DFT results

crystal, case, functional, remark, result
"Mo (110), bare", "reaction [O]* + MoCp2H2 → H* + [O]MoH(C5H5)2 (MoCp2H2 = bis(cyclopentadienyl)dihydridomolybdenum) at a full inhibitor layer of acetic acid (bound by AcOH → C2H3O* + O* + ½ H2; 3.9 per nm²), less one molecule per cell,, lateral cell area 1.54 nm², under 10 Pa of gas", transition-state theory on r2SCAN+rVV10, "not checked against measurements; a spectator ligand has slipped on or left its metal; from a constrained structure, not a true saddle; with estimated vibrations", "log10 of the net rate per site in s⁻¹, ignoring competing reactions (150 °C) -26.7; log10 of the net rate per site in s⁻¹, ignoring competing reactions (250 °C) -19.1; log10 of the net rate per site in s⁻¹, ignoring competing reactions (350 °C) -15.3"
amorphous Si3N4 with 4.3 NH2 and 4.3 NH per nm², "reaction [C2H3O2]* + MoCl5 → Cl* + [C2H3O2]MoCl4 at a full inhibitor layer of acetic acid (bound by AcOH + NH2* → C2H3O2* + NH3; 4.3 per nm²), less one molecule per cell,, 1.16 nm² cell, gas at 10 Pa", transition-state theory on r2SCAN+rVV10, not checked against measurements; its edge-sharing tetrahedra may be unusually reactive; its electronic state is in doubt; one patch of a glass that a learned potential made; the slab has a lower form; with estimated vibrations, "log10 of the net rate per site in s⁻¹, ignoring competing reactions (250 °C) -12.4; log10 of the net rate per site in s⁻¹, ignoring competing reactions (400 °C) -10.1; log10 of the net rate per site in s⁻¹, ignoring competing reactions (550 °C) -8.6"
"Cu (111), bare", "reaction Hf(NEtMe)4 → Hf(NEtMe)3* + NEtMe* (Hf(NEtMe)4 = tetrakis(ethylmethylamido)hafnium) at a full inhibitor layer of 3-hexyne (bound by hexyne → C6H9* + ½ H2; 2.7 per nm²), less one molecule per cell,, lateral cell area 1.48 nm², under 10 Pa of gas", transition-state theory on rev-vdW-DF2//r2SCAN+rVV10, "not checked against measurements; the inhibitors move aside, over an unknown barrier; the product can fall back, so it assumes a further step that takes 1 s; with estimated vibrations", "log10 of the net rate per site in s⁻¹, ignoring competing reactions (150 °C) -25.3; log10 of the net rate per site in s⁻¹, ignoring competing reactions (250 °C) -23.6; log10 of the net rate per site in s⁻¹, ignoring competing reactions (350 °C) -22.5"
"SiOCH model surface of methylated a-SiO2 (2.8 Si-CH3/nm², 1.4 OH/nm²)", "reaction O-H* + HfCl4 → O-HfCl3* + HCl, lateral cell area 1.45 nm², under 10 Pa of gas", transition-state theory on ωB97M-V//r2SCAN+rVV10, r2SCAN+rVV10 missed its lab check on sticking probabilities; one patch of a glass that a learned potential made; the slab may have a lower form, "log10 of the net rate per site in s⁻¹, ignoring competing reactions (150 °C) 2.7; log10 of the net rate per site in s⁻¹, ignoring competing reactions (250 °C) 2.1; log10 of the net rate per site in s⁻¹, ignoring competing reactions (350 °C) 1.7; log10 of the net rate per site in s⁻¹, ignoring competing reactions (450 °C) 1.4"
OH-terminated amorphous HfO2 (6.7 OH nm⁻²), "reaction MoO2Cl2 → MoO2Cl* + Cl* at a full inhibitor layer of 3-hexyne (bound by hexyne + H* → C6H11*; 2.5 per nm²), lateral cell area 1.19 nm², under 10 Pa of gas", transition-state theory on r2SCAN+rVV10, "not checked against measurements; from a constrained structure, not a true saddle; one patch of a glass that a learned potential made; the product can fall back, so it assumes a further step that takes 1 s; the true top may be higher; with estimated vibrations", "log10 of the net rate per site in s⁻¹, ignoring competing reactions (250 °C) -6.0; log10 of the net rate per site in s⁻¹, ignoring competing reactions (400 °C) -7.8; log10 of the net rate per site in s⁻¹, ignoring competing reactions (550 °C) -8.8"
"model native oxide of W: a-WO3, 4.1 OH nm⁻²", "reaction OH* + BuSH → SBu* + H2O (BuSH = butanethiol), lateral cell area 1.46 nm², under 10 Pa of gas", transition-state theory on ωB97M-V//r2SCAN+rVV10, "r2SCAN+rVV10 missed its lab check on sticking probabilities; an upper limit; from a constrained structure, not a true saddle; one patch of a glass that a learned potential made; with estimated vibrations", "log10 of the net rate per site in s⁻¹, ignoring competing reactions (150 °C) -11.4; log10 of the net rate per site in s⁻¹, ignoring competing reactions (250 °C) -9.3; log10 of the net rate per site in s⁻¹, ignoring competing reactions (350 °C) -7.8; log10 of the net rate per site in s⁻¹, ignoring competing reactions (450 °C) -6.7"
amorphous Al2O3 with 7.2 OH per nm², "reaction Ru(tmm)(CO)3 → Ru(tmm)(CO)2* + CO (Ru(tmm)(CO)3 = tricarbonyl(trimethylenemethane)ruthenium) at a full inhibitor layer of ethanol (bound by EtOH + OH* → C2H5O* + H2O; 5.4 per nm²), 1.11 nm² cell, gas at 10 Pa", transition-state theory on r2SCAN+rVV10, "not checked against measurements; from a constrained structure, not a true saddle; one patch of a glass that a learned potential made; the final products' energy is unknown; the slab has a lower form; with estimated vibrations", "log10 of the net rate per site in s⁻¹, ignoring competing reactions (150 °C) -51.6; log10 of the net rate per site in s⁻¹, ignoring competing reactions (250 °C) -41.8; log10 of the net rate per site in s⁻¹, ignoring competing reactions (350 °C) -35.1"
"Ru (0001), bare", "reaction Hf(NMe2)4 → C8H23HfN4* + H* (by C-H scission; Hf(NMe2)4 = tetrakis(dimethylamido)hafnium) at a full inhibitor layer of trimethylamine (bound by NMe3 → C3H8N* + ½ H2; 3.2 per nm²), lateral cell area 1.57 nm², under 10 Pa of gas", transition-state theory on optB88-vdW//r2SCAN+rVV10, not checked against measurements; assumes that the H is carried off; with estimated vibrations, "log10 of the net rate per site in s⁻¹, ignoring competing reactions (150 °C) -11.0; log10 of the net rate per site in s⁻¹, ignoring competing reactions (250 °C) -10.1; log10 of the net rate per site in s⁻¹, ignoring competing reactions (350 °C) -9.6"
"W (110), bare", "reaction Mo(MeCp)(CO)2(NO) → O* + C8H7MoNO2* (Mo(MeCp)(CO)2(NO) = dicarbonyl(methylcyclopentadienyl)(nitrosyl)molybdenum) at a full inhibitor layer of aniline (bound by aniline → C6H6N* + ½ H2; 2.0 per nm²), lateral cell area 1.48 nm², under 10 Pa of gas", transition-state theory on rev-vdW-DF2//r2SCAN+rVV10, not checked against measurements; an upper limit; with estimated vibrations, "log10 of the net rate per site in s⁻¹, ignoring competing reactions (150 °C) 4.2; log10 of the net rate per site in s⁻¹, ignoring competing reactions (250 °C) 4.2; log10 of the net rate per site in s⁻¹, ignoring competing reactions (350 °C) 4.1"
bare Pt(111), "reaction MoCp2H2 → C10H11Mo* + H* (by C-H scission; MoCp2H2 = bis(cyclopentadienyl)dihydridomolybdenum), 1.07 nm² cell, gas at 10 Pa", transition-state theory on rev-vdW-DF2//r2SCAN+rVV10, this method missed its lab check on sticking probabilities; assumes that the H is carried off; its electronic state is in doubt; the adsorbed molecule has a nearly broken bond; with estimated vibrations, "log10 of the net rate per site in s⁻¹, ignoring competing reactions (150 °C) 4.2; log10 of the net rate per site in s⁻¹, ignoring competing reactions (250 °C) 4.2; log10 of the net rate per site in s⁻¹, ignoring competing reactions (350 °C) 4.1; log10 of the net rate per site in s⁻¹, ignoring competing reactions (450 °C) 4.1"
clean TiN(100) surface, "reaction [C3H7O]* + Ru(EtCp)2 → EtCp* + [C3H7O]Ru(EtCp) (Ru(EtCp)2 = bis(ethylcyclopentadienyl)ruthenium) at a full inhibitor layer of isopropanol (bound by iPrOH → C3H7O* + ½ H2; 5.0 per nm²), lateral cell area 1.78 nm², under 10 Pa of gas", transition-state theory on rev-vdW-DF2//r2SCAN+rVV10, "not checked against measurements; from a constrained structure, not a true saddle; its electronic state is in doubt; the final products' energy is unknown; with estimated vibrations", "log10 of the net rate per site in s⁻¹, ignoring competing reactions (150 °C) -101.9; log10 of the net rate per site in s⁻¹, ignoring competing reactions (250 °C) -82.6; log10 of the net rate per site in s⁻¹, ignoring competing reactions (350 °C) -69.5"
amorphous TiO2 with 4.1 OH per nm², "reaction Ru(acac)3 → Ru(acac)2* + acac* (Ru(acac)3 = tris(acetylacetonato)ruthenium), 1.46 nm² cell, gas at 10 Pa", transition-state theory on r2SCAN+rVV10, "this method missed its lab check on sticking probabilities; a lower, reacted state exists; one patch of a glass that a learned potential made; the product can fall back, so it assumes a further step that takes 1 s; with estimated vibrations", "log10 of the net rate per site in s⁻¹, ignoring competing reactions (150 °C) -6.6; log10 of the net rate per site in s⁻¹, ignoring competing reactions (250 °C) -8.2; log10 of the net rate per site in s⁻¹, ignoring competing reactions (350 °C) -9.7; log10 of the net rate per site in s⁻¹, ignoring competing reactions (450 °C) -10.7"
"Co (0001), bare", "reaction Ru(EtCp)2 → C14H17Ru* + H* (by C-H scission; Ru(EtCp)2 = bis(ethylcyclopentadienyl)ruthenium) at a full inhibitor layer of butanal (bound by butanal → C4H7O* + ½ H2; 6.1 per nm²), less one molecule per cell,, lateral cell area 1.47 nm², under 10 Pa of gas", transition-state theory on rev-vdW-DF2//r2SCAN+rVV10, not checked against measurements; assumes that the H is carried off; the reference layer relaxed to a lower form; with estimated vibrations, "log10 of the net rate per site in s⁻¹, ignoring competing reactions (150 °C) -14.7; log10 of the net rate per site in s⁻¹, ignoring competing reactions (250 °C) -12.2; log10 of the net rate per site in s⁻¹, ignoring competing reactions (350 °C) -10.4"
pristine Si0.5Ge0.5(100) with tilted dimers in a p(2×2) arrangement, "reaction SiH2Cl2 → SiH2Cl* + Cl*, lateral cell area 1.22 nm², under 10 Pa of gas", transition-state theory on optB88-vdW//r2SCAN+rVV10, "r2SCAN+rVV10 missed its lab check on sticking probabilities; a by-product's leaving isn't counted; a lower path may exist; a lower, reacted state exists; one random arrangement of the alloy; the product can fall back, so it assumes a further step that takes 1 s", "log10 of the net rate per site in s⁻¹, ignoring competing reactions (150 °C) 2.3; log10 of the net rate per site in s⁻¹, ignoring competing reactions (250 °C) 1.8; log10 of the net rate per site in s⁻¹, ignoring competing reactions (350 °C) 1.2; log10 of the net rate per site in s⁻¹, ignoring competing reactions (450 °C) -0.4"
wurtzite CoO(0001) with 5.7 bridging OH per nm² (a model of cobalt's native oxide), "reaction O-H* + Ru(tmm)(CO)3 → O-Ru(CO)3(tmm·H)* (Ru(tmm)(CO)3 = tricarbonyl(trimethylenemethane)ruthenium) at a full inhibitor layer of acetic acid (bound by AcOH + OH* → C2H3O2* + H2O; 5.7 per nm²), less one molecule per cell,, 1.40 nm² cell, gas at 10 Pa", transition-state theory on HSE06-D3(BJ)//r2SCAN+rVV10, not checked against measurements; a higher saddle may lie on the way; an unconfirmed saddle; other bonds change too; with estimated vibrations, "log10 of the net rate per site in s⁻¹, ignoring competing reactions (150 °C) -15.8; log10 of the net rate per site in s⁻¹, ignoring competing reactions (250 °C) -13.0; log10 of the net rate per site in s⁻¹, ignoring competing reactions (350 °C) -11.1"
"Si(100)-(2×1), with one H on each dimer atom", "reaction [C4H9O3P]H* + HfCl4 → [C4H9O3P]HfCl3* + HCl at a full inhibitor layer of butylphosphonic acid (bound by BuPO3H2 + H* → PC4H10O3* + H2; 5.1 per nm²), 1.18 nm² cell, gas at 10 Pa", transition-state theory on r2SCAN+rVV10, "not checked against measurements; a chelated product may be lower; from a constrained structure, not a true saddle; the products lie above the transition state; with estimated vibrations", "log10 of the net rate per site in s⁻¹, ignoring competing reactions (150 °C) -21.4; log10 of the net rate per site in s⁻¹, ignoring competing reactions (250 °C) -16.9; log10 of the net rate per site in s⁻¹, ignoring competing reactions (350 °C) -13.9"